| compound | case | functional | remark | result |
|---|---|---|---|---|
| bare MgO(100) | etch step *MgCl + HCl(g) → *MgCl-Cl + H (on 1 O) (HCl splitting its H-Cl bond; once the site has reacted with 1 HCl), 1.41 nm² cell | r2SCAN+rVV10 | not checked against measurements | reactant adsorption energy (negative if bound) -0.77 eV |
| fluorinated rutile TiO2(110) surface with 5.2 terminal and 5.2 bridging F atoms per nm² | etch step *TiF + HF(g) → *TiF-F + H (on 1 O) (HF splitting its H-F bond), 1.15 nm² cell | ωB97M-V//r2SCAN+rVV10 | not checked against measurements; sensitive to the slab's thickness; the surface is metastable, as it has a lower form | adsorption energy before reaction (negative if bound) -0.26 eV; reaction energy relative to the separated reactants 0.74 eV |
| OH-terminated α-cristobalite SiO2(101), 4.9 single SiOH/nm² | reaction O-Mn(iPr-amd)* + H2O → O-Mn(OH)* + HiPr-amd (co-reactant's ligand exchange; following O-H* + Mn(iPr-amd)2 → O-Mn(iPr-amd)* + HiPr-amd; the grafted Mn is bonded to one O and one OH of the surface; iPr-amd = N,N'-diisopropylacetamidinato), 1.63 nm² cell | HSE06-D3(BJ)//r2SCAN+rVV10 | not checked against measurements | adsorption energy before reaction (negative if bound) -0.78 eV; ΔE_rxn from the separated reactants to the separated products 0.71 eV; overall reaction energy at the best site found, separated reactants to separated products 0.58 eV; reaction energy excluding product desorption (separated reactants to adsorbed products) -1.03 eV; energy cost of desorbing the gaseous product from the surface 1.73 eV |
| unmodified β-Si3N4(0001) surface | etch step CF4(g) → CF2 (on 1 N) + 2 F (each on 1 Si), with the surface's Si-N formed (CF4 breaking its C-F bond), 1.50 nm² cell | HSE06-D3(BJ)//r2SCAN+rVV10 | not checked against measurements; the surface is metastable, as it has a lower form | adsorption energy before reaction (negative if bound) -0.27 eV; reaction energy relative to the separated reactants -4.67 eV |
| GaAs(110) surface without adsorbates | reaction GeH4(g) → GeH3* + H* (dissociative adsorption; GeH3 goes to the Ga atom and H to the As atom) at two bonded surface atoms (bare Ga and bare As), 1.35 nm² cell | ωB97M-V//r2SCAN+rVV10 | not checked against measurements | adsorption energy before reaction (negative if bound) -0.39 eV; reaction energy from separated reactants to product -0.10 eV; reaction energy relative to the separated reactants, product at the best site found -0.80 eV |
| H-terminated Ge(100)-(2×1) (one H per dimer atom) | etch step (*Ge)2(*GeH)GeI + HI(g) → (*Ge)2GeI2 + *GeH2 (HI breaking the Ge-Ge dimer bond), 1.28 nm² cell | RPBE//r2SCAN+rVV10 | not checked against measurements | reactant adsorption energy (negative if bound) 0.04 eV; product energy relative to the separated reactants 0.62 eV |
| clean GaAs(110) | reaction PH3(g) → PH2* + H* (dissociative adsorption; PH2 goes to the In atom and H to the As atom) at two bonded surface atoms (bare In and bare As), 1.35 nm² cell | rev-vdW-DF2//r2SCAN+rVV10 | not checked against measurements; the adsorbed state is at another site | adsorption energy before reaction (negative if bound) -0.64 eV |
| Si0.5Ge0.5(100)-(2×1), with one Cl on each dimer atom | etch step Cl(g) → Cl (on its neighbour Si), with none of the surface's bonds parted (the first reaction of Cl• near the Si-Si back bond of (*GeCl)(*Si)2SiCl), near the site: one Si atom starts bonded to Si at 2.35, Ge at 2.38, Ge at 2.40, Ge at 2.40 Å, 1.22 nm² cell | HSE06-D3(BJ)//r2SCAN+rVV10 | not checked against measurements; one random arrangement of the alloy; without the halogen atom's spin-orbit coupling | adsorption energy before reaction (negative if bound) -0.24 eV |
| GaF3(01-12) + 1 GaF3 unit | ligand transfer F* + Hacac → acac* + HF, which hands acac to the added Ga atom (originally bonded to 6 F), 2.01 nm² cell | ωB97M-V//r2SCAN+rVV10 | not checked against measurements | adsorption energy before reaction (negative if bound) -2.20 eV; E(adsorbed products) − E(separated reactants) -0.97 eV; E_rxn for the most stable form of the surface found, isolated reactants to isolated products -0.98 eV |
| bare bixbyite-type Sc2O3(111) | ligand transfer O* + CCl4 → O-CCl3* + Cl*, which hands Cl to a top Sc atom (originally bonded to 5 O), 1.67 nm² cell | ωB97M-V//r2SCAN+rVV10 | not checked against measurements | adsorption energy before reaction (negative if bound) -0.90 eV |
| H-terminated Si(100)-(2×1) with one H per dimer atom | reaction Si-H* + Al(OiPr)3 → Si-Al(OiPr)2* + iPrOH (ligand exchange on a hydrogen-ended surface), 1.18 nm² cell | HSE06-D3(BJ)//r2SCAN+rVV10 | not checked against measurements | reactant adsorption energy (negative if bound) -0.90 eV; ΔE_rxn (separated reactants → separated products) 0.27 eV; energy change on going from infinitely separated reactants to surface-bound products, before any desorb -0.94 eV; ΔE for desorption of the volatile product 1.21 eV |
| Ru(0001), with a quarter layer of O in hcp hollows (2×2) | reaction Si2Cl6 → SiCl3* + SiCl3* (dissociative adsorption; SiCl3 = trichlorosilyl), 1.01 nm² cell | RPBE//r2SCAN+rVV10 | not checked against measurements; a more strongly bound state lies off this path | adsorption energy before reaction (negative if bound) 0.76 eV |
| bare monoclinic HfO2(-111) | etch step *HfF + HF(g) → *HfF-F + H (on 1 O), where F is shared with Hf (HF splitting its H-F bond; once the site has reacted with 1 HF), 1.31 nm² cell | HSE06-D3(BJ)//r2SCAN+rVV10 | not checked against measurements | adsorption energy before reaction (negative if bound) -1.13 eV; reaction energy relative to the separated reactants -1.33 eV |
| fluorinated α-Al2O3(0001), with 10.2 F per nm² | ligand transfer F* + SnCl4 → Cl* + SnFCl3, which hands Cl to a top Al atom (originally bonded to 2 O and 2 F), 1.37 nm² cell | HSE06-D3(BJ)//r2SCAN+rVV10 | not checked against measurements; the starting site has a lower form | adsorption energy before reaction (negative if bound) -0.72 eV; ΔE_rxn (separated reactants → separated products) 0.51 eV; E(adsorbed products) − E(separated reactants) -0.62 eV; desorption energy of the gaseous reaction product 1.13 eV |
| clean wurtzite ZnO(10-10) surface | ligand transfer O* + CH3COCl → O-CO(CH3)* + Cl*, which hands Cl to a top Zn atom (originally bonded to 3 O), 1.34 nm² cell | HSE06-D3(BJ)//r2SCAN+rVV10 | not checked against measurements | adsorption energy before reaction (negative if bound) -0.91 eV; reaction energy relative to the separated reactants -3.03 eV; reaction energy relative to the separated reactants, at the most favorable site found -3.11 eV |
| hydroxylated bixbyite In2O3(111), with 3.4 bridging OH per nm² | reaction O-H* + InMe2Cl → O-InMeCl* + CH4 (first ligand exchange), 1.78 nm² cell | RPBE//r2SCAN+rVV10 | not checked against measurements | adsorption energy before reaction (negative if bound) -0.56 eV; ΔE_rxn from the separated reactants to the separated products -1.41 eV; reaction energy excluding product desorption (separated reactants to adsorbed products) -1.33 eV; energy cost of desorbing the gaseous product from the surface -0.07 eV |